Calculated properties

Compound & Case & Method & Remark & ν̃_harm of the band's lowest-wavenumber component [cm⁻¹] & Harmonic wave number of the uppermost mode in the band [cm⁻¹] & Harmonic vibrational frequency for an electric field normal to the surface [cm⁻¹] & Infrared absorption wavenumber (harmonic approx., in-plane field) [cm⁻¹] \\
\hline
amorphous SiO2 with 4.1 OH per nm² & band of the C-C stretch of CH3 bonded to C (mixed with the N-C stretch of CH2 bonded to C and N; the lower in wavenumber of 2 such; 2 modes per cell) at the reacting site after the step O-H* + O-Hf(NEtMe)3* → (O)2Hf(NEtMe)2* + HNEtMe (earlier: Hf(NEtMe)4 binds at O-H and loses NEtMe as HNEtMe), 1.5 nm² cell & r2SCAN+rVV10 & such values missed their lab check in r2SCAN+rVV10; one small patch, and a learned potential made the glass; the product may have lower forms & 899 & 905 & 904 & 899 \\